First-principles data

Ag2Al2Bi2Cl8S3 [P-62c], (0001) surface, outermost layer Cl, subsurface Al, from the bulk band edges / DFT-HSE06 / E_vac − E_CBM 4.6 eV
BCuS2 [I-42d], (102) surface, outermost layer S, subsurface Cu2B2S2, from the bulk band edges / DFT-r2SCAN / E_vac − E_CBM 3.5 eV
Sr6Rh5O15 (strontium rhodium oxide) [R32], (21-31) surface, outermost layer Sr, subsurface SrO, a half layer of O, O, Rh, O (out of SrO), O, RhO (out of RhO2) and SrO, from the bulk band edges / DFT-HSE06 / E_vac − E_CBM 2.6 eV
CoZrF6 (cobalt zirconium fluoride) [R-3m], (01-12) surface, outermost layer a half layer of F, subsurface CoZrF4, from the bulk band edges / r²SCAN+U / E_vac − E_CBM 4.1 eV
Hg3BeS4 (mercury beryllium sulfide) [I-42m], (110) surface, outermost layer HgBeS2, subsurface S, from the bulk band edges / DFT-HSE06 / E_vac − E_CBM 4.9 eV
PbZr3O8 [I-42m], (112) surface, ending in 2 O over O, from the bulk band edges / DFT-HSE06 / E_vac − E_CBM 4.2 eV
NaPr2OsO6 [P21/c], (010) surface, ending in O over O, from the bulk band edges / DFT-HSE06 (remark: 4f levels left out) / E_vac − E_CBM 3.1 eV
InGa7As8 (indium gallium arsenide) [F-43m], (100) surface, outermost layer a half layer of Ga, subsurface 4 As, from the bulk band edges / DFT-r2SCAN / E_vac − E_CBM 4.1 eV
K3Os(SO2)(CN)4·H2O [P-1], (100) surface, ending in half a plane of K over H, from the bulk band edges / DFT-HSE06 / E_vac − E_CBM 1.7 eV
AgCuGa2Se4 (silver copper gallium selenide) [I-4], (101) surface, outermost layer Ag, subsurface Se and Cu, from the bulk band edges / DFT-HSE06 / E_vac − E_CBM 4.3 eV
Cu2MgSiTeSe3 [Cm], (001) surface, ending in half a plane of Cu over TeSe, from the bulk band edges / DFT-HSE06 / E_vac − E_CBM 3.4 eV
CaCr2O8P2 [P-1], (001) surface, outermost layer a half layer of Cr, subsurface O and O, from the bulk band edges / r²SCAN+U / E_vac − E_CBM 3.1 eV
C12H12BIN8Pb [P-1], (011) surface, ending in I (out of CNH3I) over H, Pb, C (out of C2H), N, half a plane of H, CH (out of C2H), NH, C, C2N, CNH3 (out of CNH3I) and CH, from the bulk band edges / DFT-HSE06 / E_vac − E_CBM 1.2 eV
B1 CaS, (210) surface, outermost layer CaS, subsurface CaS, from the bulk band edges / DFT-HSE06 / E_vac − E_CBM 2.0 eV
H-type La2O7Si2, (010) surface, outermost layer a half layer of O, subsurface O, from the bulk band edges / DFT-r2SCAN / E_vac − E_CBM 2.2 eV
ilmenite CoO3Ti, (0001) surface, outermost layer Co, subsurface 3 O, from the bulk band edges / r²SCAN+U / E_vac − E_CBM 2.5 eV
Ca2Bi [I4/mmm], (101) surface, ending in Ca over Bi, from the bulk band edges / DFT-HSE06 / E_vac − E_CBM 2.2 eV
Ba2Ti6O13 (barium titanium oxide) [C2/m], (001) surface, outermost layer Ba (out of BaTi), subsurface O, from the bulk band edges / DFT-HSE06 / E_vac − E_CBM 1.2 eV
BiMg2O6P [Cmcm], (110) surface, outermost layer MgO, subsurface 2 O, from the bulk band edges / DFT-HSE06 / E_vac − E_CBM 2.3 eV
bonaccordite (BFeNi2O5), (111) surface, outermost layer FeO (out of FeO2B), subsurface O, OB (out of FeO2B) and Ni2O4, from the bulk band edges / r²SCAN+U / E_vac − E_CBM 3.8 eV
Cu2In2O5 (copper indium oxide) [Pna2_1], (001) surface, outermost layer O, subsurface In, from the bulk band edges / DFT-HSE06 / E_vac − E_CBM 4.1 eV
Mg2SnSiP4 [I-4], (110) surface, ending in P over MgSn, from the bulk band edges / DFT-r2SCAN / E_vac − E_CBM 3.7 eV
EuGeS3 [P-1], (001) surface, outermost layer 3 S, subsurface Eu, from the bulk band edges / DFT-HSE06 / E_vac − E_CBM 3.2 eV
Sr2Cu2HfS5 (strontium copper hafnium sulfide) [C2/m], (20-1) surface, outermost layer a half layer of HfS2, subsurface Cu, from the bulk band edges / DFT-HSE06 / E_vac − E_CBM 5.0 eV
α-B2O3 [P3121], (10-10) surface, ending in BO (out of BO2) over BO, O, O, BO, B, BO2 and O, from the bulk band edges / DFT-HSE06 / E_vac − E_CBM 1.5 eV
rocksalt CdS, (111) surface, outermost layer a half layer of S, subsurface Cd, from the bulk band edges / DFT-r2SCAN / E_vac − E_CBM 6.0 eV; vs experiment: CdS (P63mc): electron affinity = 4.5 eV (n-type)
ullmannite-type IrSSb, (100) surface, outermost layer SbS, subsurface Ir, from the bulk band edges / DFT-r2SCAN / E_vac − E_CBM 3.9 eV
N2O3Ti3 [Cmcm], (100) surface, outermost layer N2O3Ti3, subsurface N2O3Ti3, from the bulk band edges / DFT-r2SCAN / E_vac − E_CBM 4.1 eV
Cu2CdGeTe2Se2 [C2], (11-1) surface, ending in Ge over CdTeSe, from the bulk band edges / DFT-HSE06 / E_vac − E_CBM 4.6 eV
CaCrO6Te [P-31c], (0001) surface, outermost layer a half layer of Ca, subsurface 3 O, from the bulk band edges / DFT-HSE06 / E_vac − E_CBM 3.1 eV
CaMoO4 [C2/m], (001) surface, ending in 2 O over Ca, from the bulk band edges / DFT-r2SCAN / E_vac − E_CBM 3.0 eV
AsMnO8Y2 [I-4m2], (100) surface, outermost layer 2 O, subsurface Y2MnO4As, from the bulk band edges / r²SCAN+U / E_vac − E_CBM 5.2 eV